First-principles data

| Formula | Space group | System | Method | Result |
|---|---|---|---|---|
| ordered Nb2Ge0.5Si0.5N | P-6m2 | - | SCAN | DOS within ~0.2 eV of EF 0.454 states/eV per atom |
| ordered CaZn0.5Cd1.5GaAl | C2 | +1.5% shear, axes [001] and [010] | DFT-PBEsol | DOS within ~0.2 eV of EF 0.328 states/eV per atom; strain-induced change in total energy 0.426 meV per atom; shear stress component 0.463 GPa |
| Zr3NbC2N2 | Cmmm | in the HfZr3C2N2 lattice | DFT-HSE06 | DOS within ~0.2 eV of EF 0.285 states/eV per atom |
| Cu2ScMg | Fm-3m | (111) plane strained biaxially by +2% | OFR2 | DOS within ~0.2 eV of EF 0.668 states/eV per atom; average band velocity magnitude at EF 5.051 10⁵ m/s; strain-induced change in total energy 6.242 meV per atom; average in-plane normal stress (+ tensile, − compressive) 3.562 GPa |
| Y6O | P-31m | in the Sc6O lattice | DFT (LDA) | DOS within ~0.2 eV of EF 1.076 states/eV per atom |
| RhW4 | I4/m | in the W4Ag lattice | r²SCAN+SOC | DOS within ~0.2 eV of EF 0.993 states/eV per atom |
| GaPd2Y | Fm-3m | - | DFT-HSE06 | DOS within ~0.2 eV of EF 0.413 states/eV per atom; average band velocity magnitude at EF 8.262 10⁵ m/s; elastic tensor component C11 140.3 GPa; elastic tensor component C12 99.11 GPa; elastic tensor component C44 -24.78 GPa |
| CoTeI | Pmmn | at 1 GPa | r²SCAN+rVV10 | DOS within ~0.2 eV of EF 0.358 states/eV per atom |